Simulation summary

According to PET-OMAD-S (machine-learned potential), a sheet of TiSe2 has an in-plane ⟨Y$_{2D}$⟩ of 53.58 N/m.
According to PET-MAD-S 1.6 (machine-learned potential), a 2D sheet of ordered WS$_{1.5}$Se$_{0.5}$ has an in-plane ⟨Y$_{2D}$⟩ of 133.2 N/m.
At the GGA-PBEsol level, a sheet of Tl2S shows an in-plane ⟨Y$_{2D}$⟩ of 13.53 N/m.
At the MACE-MPA-0 (machine-learned potential) level, a 2D sheet of HfSSe shows an in-plane ⟨Y$_{2D}$⟩ of 65.01 N/m.
At the GGA-PBE level, a 2D sheet of GeS (germanium monosulfide) (remark: doubtful: it relaxed to a cell whose proportions differ from the given one's by over 8%) shows an in-plane ⟨Y$_{2D}$⟩ of 18.07 N/m.
At the GGA-PBEsol level, a 2D sheet of PtS$_{4}$Sn shows an in-plane ⟨Y$_{2D}$⟩ of 79.72 N/m.
According to GGA-PBEsol, a sheet of Bi2S3 has an in-plane ⟨Y$_{2D}$⟩ of 69.46 N/m.
At the MACE-MPA-0 (machine-learned potential) level, a 2D sheet of BiInSeTe$_{2}$ shows an in-plane ⟨Y$_{2D}$⟩ of 46.71 N/m.